The reaction O-H* + Ge2H6 → O-GeH2(GeH3)* + H2 on methylated amorphous SiO2 with 2.8 Si-CH3/nm² and 1.4 OH/nm² (model of SiOCH) (1.45 nm² cell, gas at 10 Pa) was studied in transition-state theory on HSE06-D3(BJ)//r2SCAN+rVV10 (remark: r2SCAN+rVV10 missed its lab check on sticking probabilities; one patch of a glass that a learned potential made; the slab may have a lower form), where its Arrhenius activation energy for reaction from the adsorbed state (250 °C) equals 1.93 eV, its common logarithm of the forward reaction rate coefficient (per second, from the adsorbed state) at 250 °C equals -6.7, its log10 of the back-reaction rate constant in s⁻¹ at 250 °C equals -8.2 and its log10 of the fraction of impinging molecules that react at 250 °C equals -17.8.

Within transition-state theory on ωB97M-V//r2SCAN+rVV10, the reaction F* + SiMe3(NMe2) → NMe2* + SiMe3F (SiMe3(NMe2) = (dimethylamino)trimethylsilane) on Al2O3 (amorphous, 7.2 surface F per nm²) (1.11 nm² cell, gas at 10 Pa) (remark: r2SCAN+rVV10 missed its lab check on sticking probabilities; one patch of a glass that a learned potential made; other bonds change too; the slab has a lower form) is found to have an Arrhenius activation energy for reaction from the adsorbed state (250 °C) of 1.92 eV, a common logarithm of the forward reaction rate coefficient (per second, from the adsorbed state) at 250 °C of -5.2, a log10 of the back-reaction rate constant in s⁻¹ at 250 °C of 7.2 and a log10 of the fraction of impinging molecules that react at 250 °C of -7.4.

The reaction C6H6N* + H2O → aniline + OH* at a full inhibitor layer of aniline (bound by aniline → C6H6N* + ½ H2; 2.0 per nm²) on clean W(110) surface (1.48 nm² cell, gas at 10 Pa) was studied in transition-state theory on optB88-vdW//r2SCAN+rVV10 (remark: r2SCAN+rVV10 missed its lab check on layers' densities and losses; a higher saddle may lie on the way; includes a rearrangement of the surface; the saddle covers only part of the step; the top comes before the co-reactant splits), where its Arrhenius activation energy for reaction from the adsorbed state (250 °C) equals 0.63 eV and its common logarithm of the forward reaction rate coefficient (per second, from the adsorbed state) at 250 °C equals 9.4.

Within transition-state theory on rev-vdW-DF2//r2SCAN+rVV10, the reaction O-H* + HfCp(NMe2)3 → O-Hf(C5H5)(NMe2)2* + HNMe2 (HfCp(NMe2)3 = (cyclopentadienyl)tris(dimethylamido)hafnium) at a full inhibitor layer of benzenethiol (bound by PhSH + OH* → C6H5S* + H2O; 4.2 per nm²) on a-HfO2 slab with 6.7 surface OH per nm² (1.19 nm² cell, gas at 10 Pa) (remark: not checked against measurements; a higher saddle may lie on the way; a surface atom is drawn up, over an unknown barrier; an unconfirmed saddle; one patch of a glass that a learned potential made; with estimated vibrations) is found to have an Arrhenius activation energy for reaction from the adsorbed state (250 °C) of 3.31 eV, a common logarithm of the forward reaction rate coefficient (per second, from the adsorbed state) at 250 °C of -23.8 and a log10 of the fraction of impinging molecules that react at 250 °C of -36.9.

The reaction MoOF3* + H2 → MoHOF2* + HF on β-Si3N4(0001) with 6.0 OH and 6.0 NH per nm², carrying the product of O-H* + MoOF4 → O-MoOF3* + HF (1.50 nm² cell, gas at 10 Pa) was studied in transition-state theory on optB88-vdW//r2SCAN+rVV10 (remark: not checked against measurements; the precursor's own reaction is doubtful; the slab has a lower form), where its Arrhenius activation energy for reaction from the adsorbed state (250 °C) equals 1.58 eV, its common logarithm of the forward reaction rate coefficient (per second, from the adsorbed state) at 250 °C equals -4.4, its log10 of the back-reaction rate constant in s⁻¹ at 250 °C equals 7.7, its Arrhenius-form activation energy for release of the gaseous product from the surface at 250 °C equals 0.61 eV, its log10 of the rate coefficient for desorption of the gaseous product in s⁻¹ at 250 °C equals 10.5 and its log10 of the fraction of impinging molecules that react at 250 °C equals -17.5.

Within transition-state theory on r2SCAN+rVV10, the reaction Ru(PhEt)(Et-chd) → Ru(PhEt)* + Et-chd* (Ru(PhEt)(Et-chd) = (1-ethyl-1,4-cyclohexadiene)(ethylbenzene)ruthenium) at a full inhibitor layer of 3-hexyne (bound by hexyne → C6H9* + ½ H2; 3.2 per nm²) on clean Ru(0001) surface (1.57 nm² cell, gas at 10 Pa) (remark: not checked against measurements; a structure isn't fully relaxed; from a constrained structure, not a true saddle; its electronic state is in doubt; the inhibitors move aside, over an unknown barrier; with estimated vibrations) is found to have an Arrhenius activation energy for reaction from the adsorbed state (250 °C) of 7.91 eV, a log10 of the prefactor of the reaction from the adsorbed state in s⁻¹ at 250 °C of 15.0, a common logarithm of the forward reaction rate coefficient (per second, from the adsorbed state) at 250 °C of -61.2 and a log10 of the fraction of impinging molecules that react at 250 °C of -73.7.

The reaction Mo(NtBu)2(NMe2)2 → Mo(NtBu)2(NMe2)* + NMe2* (Mo(NtBu)2(NMe2)2 = bis(tert-butylimido)bis(dimethylamido)molybdenum) at a full inhibitor layer of butanethiol (bound by BuSH → C4H9S* + ½ H2; 5.6 per nm²), less one molecule per cell, on pristine TiN(100) (1.78 nm² cell, gas at 10 Pa) was studied in transition-state theory on rev-vdW-DF2//r2SCAN+rVV10 (remark: not checked against measurements; a surface atom is drawn up, over an unknown barrier; from a constrained structure, not a true saddle; its electronic state is in doubt; the reference layer relaxed to a lower form; with estimated vibrations), where its Arrhenius activation energy for reaction from the adsorbed state (250 °C) equals 5.89 eV, its common logarithm of the forward reaction rate coefficient (per second, from the adsorbed state) at 250 °C equals -48.1 and its log10 of the fraction of impinging molecules that react at 250 °C equals -62.9.

The reaction [C2H3O2]* + MoO2Cl2 → Cl* + [C2H3O2]MoO2Cl* at a full inhibitor layer of acetic acid (bound by AcOH + OH* → C2H3O2* + H2O; 3.9 per nm²) on a-Ta2O5 slab with 4.7 surface OH per nm² (1.27 nm² cell, gas at 10 Pa) was studied in transition-state theory on ωB97M-V//r2SCAN+rVV10 (remark: not checked against measurements; a lower path may exist; from a constrained structure, not a true saddle; one patch of a glass that a learned potential made; the reference layer relaxed to a lower form; the slab has a lower form; the top may be a constrained point on the way into the layer; with estimated vibrations), where its Arrhenius activation energy for reaction from the adsorbed state (400 °C) equals 0.84 eV, its common logarithm of the forward reaction rate coefficient (per second, from the adsorbed state) at 400 °C equals 7.3 and its log10 of the forward turnover frequency in s⁻¹ at 400 °C, neglecting the reverse reaction equals 3.1.

Within transition-state theory on rev-vdW-DF2//r2SCAN+rVV10, the reaction HfCp2Me2 → Hf(C5H5)2Me* + Me* (HfCp2Me2 = bis(cyclopentadienyl)dimethylhafnium) on clean Cu(111) surface (0.88 nm² cell, gas at 10 Pa) (remark: this method missed its lab check on sticking probabilities; a lower path may exist; with estimated vibrations) is found to have an Arrhenius activation energy for reaction from the adsorbed state (250 °C) of 0.87 eV, a common logarithm of the forward reaction rate coefficient (per second, from the adsorbed state) at 250 °C of 3.1, a log10 of the back-reaction rate constant in s⁻¹ at 250 °C of 5.7 and a log10 of the forward turnover frequency in s⁻¹ at 250 °C, neglecting the reverse reaction of -4.1.

The reaction Ru(tmm)(CO)3 → C7H5O3Ru* + H* (by C-H scission; Ru(tmm)(CO)3 = tricarbonyl(trimethylenemethane)ruthenium) at a full inhibitor layer of pyridine (bound by pyridine → C5H4N* + ½ H2; 4.6 per nm²), less one molecule per cell, on bare Mo(110) (1.54 nm² cell, gas at 10 Pa) was studied in transition-state theory on rev-vdW-DF2//r2SCAN+rVV10 (remark: not checked against measurements; the inhibitors move aside, over an unknown barrier; with estimated vibrations), where its Arrhenius activation energy for reaction from the adsorbed state (250 °C) equals 0.86 eV, its common logarithm of the forward reaction rate coefficient (per second, from the adsorbed state) at 250 °C equals 2.3, its log10 of the back-reaction rate constant in s⁻¹ at 250 °C equals 2.2 and its log10 of the fraction of impinging molecules that react at 250 °C equals -12.0.